DFT results

With r2SCAN+rVV10, we obtain for the reaction O-H* + HfCp(NMe2)3 → O-Hf(C5H5)(NMe2)2* + HNMe2 (HfCp(NMe2)3 = (cyclopentadienyl)tris(dimethylamido)hafnium) at a full inhibitor layer of bis(dimethylamino)dimethylsilane (bound by SiMe2(NMe2)2 + H* → SiC4H12N* + C2H7N; 2.1 per nm²), less one molecule per cell, on amorphous SiO2 with 4.1 OH per nm² (1.45 nm² cell) (remark: one patch of a glass that a learned potential made; the reference layer relaxed to a lower form; the slab has a lower form) a partial charge of the reacting O atom at the transition state from Bader analysis of -1.54 e, a partial charge of the reacting H atom at the transition state from Bader analysis of 0.58 e, a partial charge of the reacting Hf atom at the transition state from Bader analysis of 2.36 e and a partial charge of the reacting N atom at the transition state from Bader analysis of -1.24 e.